Simulation summary

Calculations on a Cl atom (in Cl3Zr; bonded to Zr; one of 3 alike) of the adsorbed product of the step Si-H* + ZrCl4 → Si-ZrCl3* + HCl on Si(100)-(2×1), with one H on each dimer atom (coverage 0.85 per nm²) with r²SCAN+rVV10 (remark: the product may have lower forms) yield a Cl–Zr bond length of 2.33 angstrom and a z coordinate relative to the highest non-hydrogen atom of the slab without adsorbate of 3.0 angstrom. With r²SCAN+rVV10, we obtain for a Cl atom (bonded to Zr, and to Ir of the surface; one of 3 alike) of intact adsorbed ZrCl4 on clean Ir(111) surface (coverage 0.98 per nm²) a Cl–Zr bond length of 2.54 angstrom, a Cl–Ir bond length to the surface of 2.45 angstrom and a z coordinate relative to the highest non-hydrogen atom of the slab without adsorbate of 2.5 angstrom. With r²SCAN+rVV10, we obtain for a Cl atom (bonded to Zr; one of 4 alike) of gaseous zirconium tetrachloride (ZrCl4) (isolated molecule) a Cl–Zr bond length of 2.32 angstrom. Calculations on a Cl atom (bonded to Zr, and to Al of the surface) of intact adsorbed ZrCl4 on amorphous Al2O3 with 7.2 F per nm² (coverage 0.90 per nm²) with r²SCAN+rVV10 (remark: one small patch, and a learned potential made the glass; the surface is metastable, as it has a lower form; a bond of the surface opens) yield a Cl–Zr bond length of 2.57 angstrom, a Cl–Al bond length to the surface of 2.29 angstrom and a z coordinate relative to the highest non-hydrogen atom of the slab without adsorbate of 0.5 angstrom. With r²SCAN+rVV10, we obtain for a Cl atom (bonded to Zr, and to In of the surface) of intact adsorbed ZrCl4 on InGaZnO4 (amorphous, bare surface) (coverage 0.86 per nm²) (remark: one small patch, and a learned potential made the glass) a Cl–Zr bond length of 2.62 angstrom, a Cl–In bond length to the surface of 2.57 angstrom and a z coordinate relative to the highest non-hydrogen atom of the slab without adsorbate of 0.5 angstrom.